First-principles data

## gas-phase reaction CH3C(CH2)NC(CH3)NC(CH3)CH3 → CH3C(CH2)NCCH3 + CH3C(CH3)N
PBE0-D3(BJ) results
remark: not checked against measurements
298 K enthalpy of reaction: 325.9 kJ mol⁻¹
reaction entropy at 298 K and 1 bar: 195 J/(mol K)

## IrF6 + (CH3)3CNH2 → Ir((CH3)3CNH)F5 + HF (protonolysis, gas phase)
PBE0-D3(BJ)//ωB97X-D3(BJ) results
remark: the same calculation in ωB97M-V missed its lab check on transition metals' reaction enthalpies; spin-contaminated; strong spin-orbit coupling is left out
H(products) − H(reactants) at 298 K: -123.7 kJ mol⁻¹

## gas-phase reaction GaMe2(vinyl) → GaHMe2 + C2H2
ωB97M-V//PBE0-D3(BJ) results
remark: not checked against measurements
molar enthalpy of reaction, Δ_rH_m, at 298 K: 171.1 kJ mol⁻¹
Gibbs free energy change of the reaction at 298 K and 1 bar: 132 kJ mol⁻¹
Gibbs free energy change of the reaction at 500 K and 1 bar: 103 kJ mol⁻¹
Gibbs free energy change of the reaction at 700 K and 1 bar: 74 kJ mol⁻¹

## the gas-phase reaction SiF3(NHMe) → SiHF3 + HN=CH2
CCSD(T)//PBE0-D3(BJ) results
remark: not checked against measurements
molar enthalpy of reaction, Δ_rH_m, at 298 K: 177.4 kJ mol⁻¹

## gas-phase reaction CH2CCHC(CH2)OH → CH2CCCCH2 + H2O
optB88-vdW//PBE0-D3(BJ) results
remark: not checked against measurements
298 K enthalpy of reaction: 117.2 kJ mol⁻¹

## gas-phase reaction CH3N(CH3)CH2CHCH2 → N(CH3)2 + CH2CHCH2
r2SCAN+rVV10//PBE0-D3(BJ) results
remark: not checked against measurements
298 K enthalpy of reaction: 224.5 kJ mol⁻¹

## gas-phase abstraction from Cu(dmap)2 by atomic H to form Cu(CH3N(CH3)CHCH(CH3)O)(dmap) and H2, dmap: 1-dimethylamino-2-propoxide
PBE0-D3(BJ)//ωB97X-D3(BJ) results
remark: the same calculation in ωB97M-V missed its lab check on transition metals' reaction enthalpies
H(products) − H(reactants) at 298 K: -77.0 kJ mol⁻¹

## gas-phase reaction Pt(acac)2 → Pt(acac)(CH3) + CH3C(O)CHCO, acac: acetylacetonate
optB88-vdW//PBE0-D3(BJ) results
remark: not checked against measurements
298 K enthalpy of reaction: 292.6 kJ mol⁻¹

## gas-phase reaction Al(iPr-amd)I2 → Al(CH3)I2 + CH3CH(CH3)NC(CH3)NCHCH3, iPr-amd: N,N'-diisopropylacetamidinate
r2SCAN-D4//PBE0-D3(BJ) results
remark: not checked against measurements
298 K enthalpy of reaction: 286.7 kJ mol⁻¹

## gas-phase reaction Zr(OEt)4 + HF → ZrF(OEt)3 + EtOH
PBE0-D3(BJ) results
remark: not checked against measurements
molar enthalpy of reaction, Δ_rH_m, at 298 K: -46.2 kJ mol⁻¹
reaction entropy at 298 K and 1 bar: 39 J/(mol K)

## gas-phase abstraction Ir(acac)(CO)2 + OH → Ir(CH3C(O)CHC(CH2)O)(CO)2 + H2O, acac: acetylacetonate
PW6B95-D3(BJ)//ωB97X-D3(BJ) results
remark: the same calculation in ωB97M-V missed its lab check on transition metals' reaction enthalpies
H(products) − H(reactants) at 298 K: -99.8 kJ mol⁻¹

## gas-phase abstraction from ZrCl4 by CH3 to form ZrCl3 and CH3Cl
PW6B95-D3(BJ)//ωB97X-D3(BJ) results
remark: the same calculation in ωB97M-V missed its lab check on transition metals' reaction enthalpies
H(products) − H(reactants) at 298 K: 121.2 kJ mol⁻¹

## gas-phase reaction Sr(iPr-amd)2 + H2O → Sr(OH)(iPr-amd) + HiPr-amd, iPr-amd: N,N'-diisopropylacetamidinato
ωB97M-V//PBE0-D3(BJ) results
remark: not checked against measurements
molar enthalpy of reaction, Δ_rH_m, at 298 K: 35.7 kJ mol⁻¹
Gibbs free energy change of the reaction at 298 K and 1 bar: 19 kJ mol⁻¹
Gibbs free energy change of the reaction at 500 K and 1 bar: 5 kJ mol⁻¹
Gibbs free energy change of the reaction at 700 K and 1 bar: -8 kJ mol⁻¹

## homogeneous gas-phase protolytic reaction between AlCl3 and HI producing AlCl2I and HCl
PW6B95-D3(BJ)//ωB97X-D3(BJ) results
H(products) − H(reactants) at 298 K: 10.5 kJ mol⁻¹

## the gas-phase reaction Sn(OMe)4 → SnH(OMe)3 + HCHO
r2SCAN-D4//PBE0-D3(BJ) results
remark: not checked against measurements
molar enthalpy of reaction, Δ_rH_m, at 298 K: 110.1 kJ mol⁻¹

## the gas-phase ligand exchange InF3 + AlCl3 → InClF2 + AlCl2F
r2SCAN-D4//ωB97X-D3(BJ) results
remark: not checked against measurements
H(products) − H(reactants) at 298 K: -83.4 kJ mol⁻¹

## the gas-phase protolysis MoOCl3 + HI → MoOCl2I + HCl
PW6B95-D3(BJ)//ωB97X-D3(BJ) results
remark: the same calculation in ωB97M-V missed its lab check on transition metals' reaction enthalpies
H(products) − H(reactants) at 298 K: -13.4 kJ mol⁻¹

## oxidative addition reaction Ru(C6H6) + HI → RuH(C6H6)I in the gas phase
CCSD(T)//ωB97X-D3(BJ) (ωB97X-V for some structures) results
remark: the same calculation in ωB97M-V missed its lab check on transition metals' reaction enthalpies
H(products) − H(reactants) at 298 K: -280.2 kJ mol⁻¹

## gas-phase ligand-exchange reaction MoCl5 + SiH(CH3)3 → MoHCl4 + SiCl(CH3)3
ωB97M-V//ωB97X-D3(BJ) results
remark: not checked against measurements
H(products) − H(reactants) at 298 K: -70.1 kJ mol⁻¹
ΔG_rxn (100 °C, 1 bar): -74.6 kJ mol⁻¹
ΔG_rxn (200 °C, 1 bar): -75.6 kJ mol⁻¹
ΔG_rxn (300 °C, 1 bar): -76.6 kJ mol⁻¹
ΔG_rxn (400 °C, 1 bar): -77.5 kJ mol⁻¹

## gas-phase reaction BiH2(NMe2) → BiH3 + MeN=CH2
ωB97M(2)//PBE0-D3(BJ) results
remark: not checked against measurements
molar enthalpy of reaction, Δ_rH_m, at 298 K: 68.1 kJ mol⁻¹

## gas-phase oxidative addition Rh(MeCp) + HI → RhH(MeCp)I
r2SCAN-D4//ωB97X-D3(BJ) results
remark: the same calculation in ωB97M-V missed its lab check on transition metals' reaction enthalpies
H(products) − H(reactants) at 298 K: -279.3 kJ mol⁻¹

## gas-phase ligand-exchange reaction Ga(CH3)3 + SiH2Cl2 → Ga(CH3)2Cl + SiH2ClCH3
PW6B95-D3(BJ)//ωB97X-D3(BJ) results
remark: not checked against measurements
H(products) − H(reactants) at 298 K: -65.9 kJ mol⁻¹

## gas-phase reaction Pt(CH3)2(CO)2 → Pt(CH3)2(CO) + CO
ωB97M-V//PBE0-D3(BJ) results
remark: not checked against measurements
298 K enthalpy of reaction: 135.8 kJ mol⁻¹

## the gas-phase reaction HfCl3(O2CH) → HfHCl3 + CO2
ωB97M(2)//PBE0-D3(BJ) results
remark: not checked against measurements
molar enthalpy of reaction, Δ_rH_m, at 298 K: 177.7 kJ mol⁻¹

## gas-phase reaction SiF3(NMe2) → SiHF3 + MeN=CH2
r2SCAN-D4//PBE0-D3(BJ) results
remark: not checked against measurements
molar enthalpy of reaction, Δ_rH_m, at 298 K: 172.7 kJ mol⁻¹

## silylation channel of the gas-phase Zn(CH3)2 + Si2H6 reaction leading to Zn(SiH3)(CH3) + SiH3CH3
r2SCAN-D4//ωB97X-D3(BJ) results
remark: not checked against measurements
H(products) − H(reactants) at 298 K: -31.7 kJ mol⁻¹

## gas-phase reaction HfCpCl3 + Si(NH2)(OSiH3)3 → Hf(NH2)CpCl2 + SiCl(OSiH3)3, second reactant: a molecular model of an amino group on oxide; surface modeled: silicon oxynitride
PW6B95-D3(BJ)//ωB97X-D3(BJ) results
remark: not checked against measurements
H(products) − H(reactants) at 298 K: 56.6 kJ mol⁻¹

## the gas-phase reaction cyclo[CH(CH(CH3)2)CH2CH2CH(CH3)CH2CH2] → cyclo[C(CH3)CH2CH2CH(CH(CH3)2)CH2CH] + H2
r2SCAN+rVV10//PBE0-D3(BJ) results
remark: not checked against measurements
298 K enthalpy of reaction: 105.8 kJ mol⁻¹

## gas-phase reaction Co(MeCp)(CO)2 + H2 → CoH(CO)2 + MeCpH
ωB97M-V//PBE0-D3(BJ) results
remark: not checked against measurements; unsure, as CCSD(T) disagrees; a ground state's spin is unsure
molar enthalpy of reaction, Δ_rH_m, at 298 K: 198.6 kJ mol⁻¹
Gibbs free energy change of the reaction at 298 K and 1 bar: 170 kJ mol⁻¹
Gibbs free energy change of the reaction at 500 K and 1 bar: 149 kJ mol⁻¹
Gibbs free energy change of the reaction at 700 K and 1 bar: 130 kJ mol⁻¹

## gas-phase ligand-exchange reaction RuOF4 + AlCl3 → RuOClF3 + AlCl2F
r2SCAN-D4//ωB97X-D3(BJ) results
remark: not checked against measurements
H(products) − H(reactants) at 298 K: -59.1 kJ mol⁻¹

## gas-phase reaction AlH3(N(CH3)3) → AlH2(N(CH3)3) + H
RPBE//PBE0-D3(BJ) results
remark: not checked against measurements
298 K enthalpy of reaction: 337.2 kJ mol⁻¹

## the gas-phase oxidative addition MoBr4 + Si2H6 → Mo(SiH3)2Br4
PBE0-D3(BJ)//ωB97X-D3(BJ) results
remark: the same calculation in ωB97M-V missed its lab check on transition metals' reaction enthalpies
H(products) − H(reactants) at 298 K: 101.6 kJ mol⁻¹